Formula	System	Functional	Remark	Result
bare Cu(111)	reaction SiH2(NEt2)2 → C8H21N2Si* + H* (by C-H scission; SiH2(NEt2)2 = bis(diethylamino)silane), 1.48 nm² cell, gas at 10 Pa	transition-state theory on r2SCAN+rVV10	this method missed its lab check on sticking probabilities; assumes that the H is carried off; with estimated vibrations	base-10 logarithm of the per-site net rate in s⁻¹ at 150 °C, assuming no competing reactions 2.8; base-10 logarithm of the per-site net rate in s⁻¹ at 250 °C, assuming no competing reactions 4.1; base-10 logarithm of the per-site net rate in s⁻¹ at 350 °C, assuming no competing reactions 4.1; base-10 logarithm of the per-site net rate in s⁻¹ at 450 °C, assuming no competing reactions 3.6
bare ruthenium(0001)	reaction thiophene → C4H3S* + H* (by C-H scission), surface cell area 1.01 nm², p = 10 Pa	transition-state theory on optB88-vdW//r2SCAN+rVV10	r2SCAN+rVV10 missed its lab check on sticking probabilities; assumes that the H is carried off; with estimated vibrations	base-10 logarithm of the per-site net rate in s⁻¹ at 150 °C, assuming no competing reactions 3.7; base-10 logarithm of the per-site net rate in s⁻¹ at 250 °C, assuming no competing reactions 4.4; base-10 logarithm of the per-site net rate in s⁻¹ at 350 °C, assuming no competing reactions 4.4; base-10 logarithm of the per-site net rate in s⁻¹ at 450 °C, assuming no competing reactions 4.3
AlN(0001), with NH2 on three in four of the top Al atoms and NH3 on the rest	reaction N-H* + MoOF4 → N-MoOF3* + HF, 1.00 nm² cell, gas at 10 Pa	transition-state theory on r2SCAN+rVV10	this method missed its lab check on sticking probabilities; an unconfirmed saddle; includes a surface proton's move; other bonds change too; the polar slab has an unscreened field; the saddle may be that of another motion; with estimated vibrations	base-10 logarithm of the per-site net rate in s⁻¹ at 150 °C, assuming no competing reactions 3.4; base-10 logarithm of the per-site net rate in s⁻¹ at 250 °C, assuming no competing reactions 2.8; base-10 logarithm of the per-site net rate in s⁻¹ at 350 °C, assuming no competing reactions 2.4; base-10 logarithm of the per-site net rate in s⁻¹ at 450 °C, assuming no competing reactions 2.1
methyl-terminated amorphous SiO2 with residual OH (2.8 Si-CH3 and 1.4 OH per nm²), a model of SiOCH	reaction O-H* + BuCN → O-(BuCN·H)* (BuCN = pentanenitrile), surface cell area 1.45 nm², p = 10 Pa	transition-state theory on ωB97M-V//r2SCAN+rVV10	r2SCAN+rVV10 missed its lab check on sticking probabilities; one patch of a glass that a learned potential made; the product can fall back, so it assumes a further step that takes 1 s; the slab may have a lower form	base-10 logarithm of the per-site net rate in s⁻¹ at 150 °C, assuming no competing reactions -17.8; base-10 logarithm of the per-site net rate in s⁻¹ at 250 °C, assuming no competing reactions -14.6; base-10 logarithm of the per-site net rate in s⁻¹ at 350 °C, assuming no competing reactions -12.4; base-10 logarithm of the per-site net rate in s⁻¹ at 450 °C, assuming no competing reactions -11.4
bare W(110)	reaction HfCp(NMe2)3 → C11H22HfN3* + H* (by C-H scission; HfCp(NMe2)3 = (cyclopentadienyl)tris(dimethylamido)hafnium) at a full inhibitor layer of butanoic acid (bound by nPrCOOH → C4H7O* + O* + ½ H2; 4.0 per nm²), 1.48 nm² cell, gas at 10 Pa	transition-state theory on r2SCAN+rVV10	not checked against measurements; a product has no bond to the surface, and might desorb; assumes that the H is carried off; with estimated vibrations	base-10 logarithm of the per-site net rate in s⁻¹ at 150 °C, assuming no competing reactions -5.2; base-10 logarithm of the per-site net rate in s⁻¹ at 250 °C, assuming no competing reactions -5.6; base-10 logarithm of the per-site net rate in s⁻¹ at 350 °C, assuming no competing reactions -5.8
a-Al2O3 with a surface OH coverage of 7.2 per nm²	reaction O-H* + SiMe2(nOct)(NMe2) → O-SiMe2(nOct)* + HNMe2 (SiMe2(nOct)(NMe2) = (dimethylamino)dimethyl(octyl)silane), surface cell area 2.22 nm², p = 10 Pa	transition-state theory on ωB97M-V//r2SCAN+rVV10	r2SCAN+rVV10 missed its lab check on sticking probabilities; a lower path may exist; crowded by its periodic images; one patch of a glass that a learned potential made; the slab has a lower form	base-10 logarithm of the per-site net rate in s⁻¹ at 150 °C, assuming no competing reactions -2.9; base-10 logarithm of the per-site net rate in s⁻¹ at 250 °C, assuming no competing reactions -1.0; base-10 logarithm of the per-site net rate in s⁻¹ at 350 °C, assuming no competing reactions -1.7; base-10 logarithm of the per-site net rate in s⁻¹ at 450 °C, assuming no competing reactions -2.2
hydroxylated monoclinic ZrO2(-111) with 4.5 bridging OH nm⁻²	reaction C5H7O2* + H2 → Hacac + H* at a full inhibitor layer of acetylacetone (enol) (bound by Hacac + OH* → C5H7O2* + H2O; 3.0 per nm²), surface cell area 1.33 nm², p = 10 Pa	transition-state theory on optB88-vdW//r2SCAN+rVV10	r2SCAN+rVV10 missed its lab check on layers' densities and losses; the loss may only thin the layer	base-10 logarithm of the per-site net rate in s⁻¹ at 150 °C, assuming no competing reactions -25.7; base-10 logarithm of the per-site net rate in s⁻¹ at 250 °C, assuming no competing reactions -19.4; base-10 logarithm of the per-site net rate in s⁻¹ at 350 °C, assuming no competing reactions -15.6; base-10 logarithm of the per-site net rate in s⁻¹ at 450 °C, assuming no competing reactions -13.0
a-WO3 surface (4.1 OH nm⁻²) representing the native oxide of tungsten	reaction O-H* + HfCl4 → O-HfCl3* + HCl at a full inhibitor layer of acetic acid (bound by AcOH + OH* → C2H3O2* + H2O; 3.4 per nm²), surface cell area 1.46 nm², p = 10 Pa	transition-state theory on ωB97M-V//r2SCAN+rVV10	not checked against measurements; from a constrained structure, not a true saddle; one patch of a glass that a learned potential made; with estimated vibrations	base-10 logarithm of the per-site net rate in s⁻¹ at 150 °C, assuming no competing reactions -6.6; base-10 logarithm of the per-site net rate in s⁻¹ at 250 °C, assuming no competing reactions -2.9; base-10 logarithm of the per-site net rate in s⁻¹ at 350 °C, assuming no competing reactions -2.1
amorphous Si3N4 with 4.3 NH2 and 4.3 NH per nm²	reaction N-H* + ZrCp(NMe2)3 → N-Zr(NMe2)3* + CpH (ZrCp(NMe2)3 = (cyclopentadienyl)tris(dimethylamido)zirconium), 1.16 nm² cell, gas at 10 Pa	transition-state theory on r2SCAN+rVV10	this method missed its lab check on sticking probabilities; includes a surface proton's move; its edge-sharing tetrahedra may be unusually reactive; one patch of a glass that a learned potential made; the slab has a lower form; with estimated vibrations	base-10 logarithm of the per-site net rate in s⁻¹ at 150 °C, assuming no competing reactions -8.4; base-10 logarithm of the per-site net rate in s⁻¹ at 250 °C, assuming no competing reactions -7.6; base-10 logarithm of the per-site net rate in s⁻¹ at 350 °C, assuming no competing reactions -7.1; base-10 logarithm of the per-site net rate in s⁻¹ at 450 °C, assuming no competing reactions -6.6
a-HfO2 with a surface OH coverage of 6.7 per nm²	reaction O-H* + Hf(MeCp)2Me(OMe) → O-Hf(MeCp)2(OMe)* + CH4 (Hf(MeCp)2Me(OMe) = methoxo(methyl)bis(methylcyclopentadienyl)hafnium) at a full inhibitor layer of butanethiol (bound by BuSH + OH* → C4H9S* + H2O; 3.3 per nm²), surface cell area 1.19 nm², p = 10 Pa	transition-state theory on rev-vdW-DF2//r2SCAN+rVV10	not checked against measurements; a surface atom is drawn up, over an unknown barrier; an unconfirmed saddle; one patch of a glass that a learned potential made; the separated products may be too high; with estimated vibrations	base-10 logarithm of the per-site net rate in s⁻¹ at 150 °C, assuming no competing reactions -26.1; base-10 logarithm of the per-site net rate in s⁻¹ at 250 °C, assuming no competing reactions -22.1; base-10 logarithm of the per-site net rate in s⁻¹ at 350 °C, assuming no competing reactions -19.3
amorphous TiO2 with 4.1 OH per nm²	reaction C5H13O2Si* + H2 → C5H14O2Si + H* at a full inhibitor layer of trimethoxy(propyl)silane (bound by Si(nPr)(OMe)3 + H* → SiC5H13O2* + CH4O; 2.0 per nm²), 1.46 nm² cell, gas at 10 Pa	transition-state theory on optB88-vdW//r2SCAN+rVV10	r2SCAN+rVV10 missed its lab check on layers' densities and losses; one patch of a glass that a learned potential made; the loss may only thin the layer	base-10 logarithm of the per-site net rate in s⁻¹ at 150 °C, assuming no competing reactions -24.5; base-10 logarithm of the per-site net rate in s⁻¹ at 250 °C, assuming no competing reactions -19.3; base-10 logarithm of the per-site net rate in s⁻¹ at 350 °C, assuming no competing reactions -15.8; base-10 logarithm of the per-site net rate in s⁻¹ at 450 °C, assuming no competing reactions -13.2
clean (100)-oriented TiN surface	reaction MoCl5 → MoCl5* (between the inhibitors) at a full inhibitor layer of methanethiol (bound by MeSH → CH3S* + ½ H2; 6.2 per nm²), surface cell area 1.78 nm², p = 10 Pa	transition-state theory on optB88-vdW//r2SCAN+rVV10	not checked against measurements; from a constrained structure, not a true saddle; its electronic state is in doubt; the adsorbed precursor is ionized, so this holds only at about one per cell; the product can fall back, so it assumes a further step that takes 1 s; the top may be a constrained point on the way into the layer; with estimated vibrations	base-10 logarithm of the per-site net rate in s⁻¹ at 250 °C, assuming no competing reactions 3.9; base-10 logarithm of the per-site net rate in s⁻¹ at 400 °C, assuming no competing reactions 0.0; base-10 logarithm of the per-site net rate in s⁻¹ at 550 °C, assuming no competing reactions -2.7
Co native oxide surface model: wurtzite CoO(0001), 5.7 OH/nm², all bridging	reaction [C2H3O2]* + Hf(NMe2)4 → NMe2* + [C2H3O2]Hf(NMe2)3* (Hf(NMe2)4 = tetrakis(dimethylamido)hafnium) at a full inhibitor layer of acetic acid (bound by AcOH + OH* → C2H3O2* + H2O; 5.7 per nm²), surface cell area 1.40 nm², p = 10 Pa	transition-state theory on r2SCAN+rVV10	not checked against measurements; an unconfirmed saddle; the product can fall back, so it assumes a further step that takes 1 s; with estimated vibrations	base-10 logarithm of the per-site net rate in s⁻¹ at 150 °C, assuming no competing reactions -20.1; base-10 logarithm of the per-site net rate in s⁻¹ at 250 °C, assuming no competing reactions -19.8; base-10 logarithm of the per-site net rate in s⁻¹ at 350 °C, assuming no competing reactions -19.6
bare molybdenum(110)	reaction Hf(NMe2)4 → C8H23HfN4* + H* (by C-H scission; Hf(NMe2)4 = tetrakis(dimethylamido)hafnium) at a full inhibitor layer of acetylacetone (enol) (bound by Hacac → C5H7O2* + ½ H2; 3.3 per nm²), surface cell area 1.54 nm², p = 10 Pa	transition-state theory on rev-vdW-DF2//r2SCAN+rVV10	not checked against measurements; a product has no bond to the surface, and might desorb; assumes that the H is carried off; with estimated vibrations	base-10 logarithm of the per-site net rate in s⁻¹ at 150 °C, assuming no competing reactions -25.2; base-10 logarithm of the per-site net rate in s⁻¹ at 250 °C, assuming no competing reactions -21.6; base-10 logarithm of the per-site net rate in s⁻¹ at 350 °C, assuming no competing reactions -19.1
a-InGaZnO4 with a surface OH coverage of 6.9 per nm²	reaction MoO2Cl2 → MoO2Cl* + Cl* at a full inhibitor layer of butanethiol (bound by BuSH + OH* → C4H9S* + H2O; 5.2 per nm²), surface cell area 1.16 nm², p = 10 Pa	transition-state theory on r2SCAN+rVV10	not checked against measurements; an unconfirmed saddle; one patch of a glass that a learned potential made; the product can fall back, so it assumes a further step that takes 1 s; the slab has a lower form; with estimated vibrations	base-10 logarithm of the per-site net rate in s⁻¹ at 250 °C, assuming no competing reactions -14.1; base-10 logarithm of the per-site net rate in s⁻¹ at 400 °C, assuming no competing reactions -13.9; base-10 logarithm of the per-site net rate in s⁻¹ at 550 °C, assuming no competing reactions -13.7
Cu2O(100) slab with 5.6 bridge-bonded OH per nm² (native Cu oxide model)	reaction O-H* + MoCl5 → O-MoCl4* + HCl at a full inhibitor layer of aniline (bound by aniline + OH* → C6H6N* + H2O; 4.2 per nm²), less one molecule per cell,, surface cell area 1.43 nm², p = 10 Pa	transition-state theory on r2SCAN+rVV10	not checked against measurements; an unconfirmed saddle; the adsorbed precursor is ionized, so this holds only at about one per cell; with estimated vibrations	base-10 logarithm of the per-site net rate in s⁻¹ at 250 °C, assuming no competing reactions 1.7; base-10 logarithm of the per-site net rate in s⁻¹ at 400 °C, assuming no competing reactions 3.7; base-10 logarithm of the per-site net rate in s⁻¹ at 550 °C, assuming no competing reactions 3.9
bare Co(0001)	reaction Ru(tmm)(CO)3 → Ru(tmm)(CO)2* + CO* (Ru(tmm)(CO)3 = tricarbonyl(trimethylenemethane)ruthenium), 0.84 nm² cell, gas at 10 Pa	transition-state theory on r2SCAN+rVV10	this method missed its lab check on sticking probabilities; the adsorbed molecule has a nearly broken bond; the product can fall back, so it assumes a further step that takes 1 s	base-10 logarithm of the per-site net rate in s⁻¹ at 150 °C, assuming no competing reactions 1.8; base-10 logarithm of the per-site net rate in s⁻¹ at 250 °C, assuming no competing reactions 1.3; base-10 logarithm of the per-site net rate in s⁻¹ at 350 °C, assuming no competing reactions 1.0; base-10 logarithm of the per-site net rate in s⁻¹ at 450 °C, assuming no competing reactions 0.7
Si0.5Ge0.5(100)-(2×1), with one H on each dimer atom	reaction Ge-H* + Ge2H6 → Ge-GeH3* + GeH4, 1.22 nm² cell, gas at 10 Pa	transition-state theory on ωB97M-V//r2SCAN+rVV10	r2SCAN+rVV10 missed its lab check on sticking probabilities; one random arrangement of the alloy; with estimated vibrations	base-10 logarithm of the per-site net rate in s⁻¹ at 150 °C, assuming no competing reactions -26.2; base-10 logarithm of the per-site net rate in s⁻¹ at 250 °C, assuming no competing reactions -21.0; base-10 logarithm of the per-site net rate in s⁻¹ at 350 °C, assuming no competing reactions -17.6; base-10 logarithm of the per-site net rate in s⁻¹ at 450 °C, assuming no competing reactions -15.0
a-Ta2O5 with a surface OH coverage of 4.7 per nm²	reaction Ru(chd)(CO)3 → Ru(chd)(CO)2* + CO (Ru(chd)(CO)3 = tricarbonyl(1,3-cyclohexadiene)ruthenium), surface cell area 1.27 nm², p = 10 Pa	transition-state theory on r2SCAN+rVV10	this method missed its lab check on sticking probabilities; a lower path may exist; one patch of a glass that a learned potential made; the slab has a lower form	base-10 logarithm of the per-site net rate in s⁻¹ at 150 °C, assuming no competing reactions -8.1; base-10 logarithm of the per-site net rate in s⁻¹ at 250 °C, assuming no competing reactions -6.8; base-10 logarithm of the per-site net rate in s⁻¹ at 350 °C, assuming no competing reactions -5.9; base-10 logarithm of the per-site net rate in s⁻¹ at 450 °C, assuming no competing reactions -5.3
clean C54-TiSi2(001)	reaction [C4H9S]* + Ru(tmm)(CO)3 → [C4H9S]Ru(tmm)(CO)2* + CO (Ru(tmm)(CO)3 = tricarbonyl(trimethylenemethane)ruthenium) at a full inhibitor layer of butanethiol (bound by BuSH → C4H9S* + H*; 5.1 per nm²), less one molecule per cell,, surface cell area 1.57 nm², p = 10 Pa	transition-state theory on r2SCAN+rVV10	not checked against measurements; a higher saddle may lie on the way; an unconfirmed saddle; other bonds change too; the slab has a lower form; with estimated vibrations	base-10 logarithm of the per-site net rate in s⁻¹ at 150 °C, assuming no competing reactions -19.0; base-10 logarithm of the per-site net rate in s⁻¹ at 250 °C, assuming no competing reactions -15.8; base-10 logarithm of the per-site net rate in s⁻¹ at 350 °C, assuming no competing reactions -13.6
amorphous Si2N2O (1.7 NH2/nm², 3.4 OH/nm², 3.4 NH/nm²)	reaction O-H* + Hf(NMe2)4 → O-Hf(NMe2)3* + HNMe2 (with further changes of bonds; Hf(NMe2)4 = tetrakis(dimethylamido)hafnium), surface cell area 1.18 nm², p = 10 Pa	transition-state theory on r2SCAN+rVV10	this method missed its lab check on sticking probabilities; crowded by its periodic images; its edge-sharing tetrahedra may be unusually reactive; one patch of a glass that a learned potential made; other bonds change too; the adsorbed molecule has a nearly broken bond; the slab has a lower form; with estimated vibrations	base-10 logarithm of the per-site net rate in s⁻¹ at 150 °C, assuming no competing reactions 4.1; base-10 logarithm of the per-site net rate in s⁻¹ at 250 °C, assuming no competing reactions 3.0; base-10 logarithm of the per-site net rate in s⁻¹ at 350 °C, assuming no competing reactions 1.0; base-10 logarithm of the per-site net rate in s⁻¹ at 450 °C, assuming no competing reactions -0.4